First-principles data

amorphous mixed oxide of indium, gallium and zinc in the atomic proportions 1:1:2, Zn atom (bonded to 4 O; 2.91 Å from the defect) at interstitial H (charge -1; as a hydroxyl; nearest metals Ga at 2.3 Å, Ga at 2.4 Å, In at 2.8 Å, In at 2.8 Å and Zn at 2.9 Å); HSE06 on r2SCAN geometries (remark: such values missed their lab check; a learned potential made the glass; it may ionize in a larger cell; metals trap two of the electrons, and in HSE06 such forms are almost never as stable as charge +1; includes a lasting rearrangement of the glass); C_Q (e²qQ/h) of ⁶⁷Zn: -23.4 MHz
bixbyite In2O3 (space group Ia-3), Zn on In's site next to Zn on In's site, charge -1, spin 1/2, on the In site with 6 O at a mean 2.18 Å and the In site with 6 O at a mean 2.19 Å, about C1 symmetry, nucleus: Zn with 6 O at 2.07 to 2.25 Å, part of the defect, 2.07 Å from the atom with the most spin; DD-PBE0 on HSE06 geometries (remark: this charge is never the stable one; the isotropic part lacks core polarization); isotropic hyperfine coupling constant of ⁶⁷Zn: -25.3 MHz; ⁶⁷Zn anisotropic hyperfine constant b (A∥ = a + 2b): 1.76 MHz
CaO (space group Fm3̄m, No. 225), (100) surface plane, 16.8 Å slab, relaxed in the 1×1 cell, cut between atomic planes 2.40 Å apart, with Ca and O outermost on both sides; r²SCAN (remark: may be a surface state); ionization energy from the highest occupied level: 4.24 eV
hydroxylated α-Al₂O₃(0001) surface with 15.3 bridging OH groups per nm², band of the O-H stretch of hydrogen-bonded OH bonded to two Al and Ru (one mode per cell) at the reacting site after the step Ru(chd)(CO)3 → Ru(chd)(CO)2* + CO (chd = 1,3-cyclohexadiene), 1.4 nm² cell; rev-vdW-DF2 (remark: such values missed their lab check in r2SCAN+rVV10; the product may have lower forms); wave number (harmonic): 3303 1/cm
an O vacancy near the interface of amorphous La2O3 on amorphous SiO2, 0.8 Å into the amorphous La2O3 from interface 2, at a site bonded to 3 La + 1 Si; TASK (remark: one site in one model; shallow levels aren't counted; the defect moves or rebonds away from this site; a nearby site is lower; a lower state of another sort isn't counted; a lower structure may be missing); stable charge state at the VBM of amorphous La₂O₃: 2 e; q(EF = E_CBM), a-La₂O₃: 0.00 e
silicon nitride wet-etch step in which water, aided by H₂SO₄, cleaves the Si-N bond of the model cluster Si(NH₂)₃-N(SiH₃)₂ in aqueous solution, 3 further explicit waters, etchant at 1 mol/L, its parts already together, associative path; PBE0-D3(BJ)/SMD//B3LYP-D4 (remark: this method missed its lab check); G(INT3, adduct) − G(separated reactants) at 25 °C: -48.6 kJ/mol
a free-standing (111) film of 10 cation layers cut from polar orthorhombic (Pca21) HfO2, polar axis c, bare; LDA on r2SCAN+rVV10 geometries (remark: not checked against measurements; includes the effect of the field from its faces' net charge); slab energy in excess of the bulk crystal divided by the total area of both surfaces: 1.863 J/m2; E_rel (reference: bulk monoclinic P21/c): 309.8 meV per cation
antiferrodistortive SrTiO₃, Os_Ti defect, charge -1, spin 1/2, about C4h symmetry, nucleus: Ti with 6 O at 1.85 to 2.02 Å, 3.87 Å from the atom with the most spin, mean of 2 alike; DD-PBE0 on HSE06 geometries (remark: hardly checked against measurements for such a metal; some of the distortion may be the host's own); ⁴⁷Ti isotropic hyperfine coupling constant: -0.60 MHz; ⁴⁷Ti anisotropic hyperfine coupling b (A∥ = a + 2b): 0.17 MHz
C-type Y₂O₃, Hf_Y-Zr_Y, charge +1, spin 1/2, on the Y site with 6 O at a mean 2.28 Å and the Y site with 6 O at a mean 2.28 Å, about C1 symmetry, nucleus: O with 1 Zr at 2.26 Å and 3 Y at 2.28 to 2.36 Å, 2.26 Å from the atom with the most spin; DD-PBE0 on HSE06 geometries; ¹⁷O A_iso: -13.0 MHz; A_dip(¹⁷O) (A∥ = A_iso + 2A_dip): -1.49 MHz; nuclear quadrupole coupling constant of ¹⁷O: -1.63 MHz; Voronoi atomic spin population ρ: 0.013 electrons
WO(CH₃O)F₃ + CH₃OH → WO(CH₃O)₂F₂ + HF (gas-phase protonolysis); ωB97X-D3(BJ); S(products) − S(reactants) at 298 K and 1 bar: -24.2 J/(mol K); ΔZPE of reaction: -5.7 kJ/mol
HfB₂ (space group P6/mmm, No. 191), Co_B defect, rich limits set by the pure elements or spontaneous vacancies, ignoring other compounds; r²SCAN (remark: not checked against measurements; may not be converged with the cell's size); Co impurity formation energy in the Hf-rich limit, referenced to bulk Co: 1.24 eV; Co impurity formation energy in the B-rich limit, referenced to bulk Co: 2.84 eV
a-In-Ga-O (cation ratio In:Ga = 1:1), In atom (bonded to 6 O at 2.03 to 2.30 Å), defect-free, quenched sample 6; r²SCAN (remark: such values missed their lab check, which had only other elements; a learned potential made the glass); ¹¹⁵In quadrupolar coupling constant C_Q: -241 MHz; quadrupolar asymmetry parameter ηQ: 0.57